Within MACE-MPA-0 (machine-learned potential), the (100) face of zirconium tin telluride (ZrSnTe) in P4/nmm, no. 129 (10.3 Å thick film) is found to have a surface formation energy of 0.78 J/m2.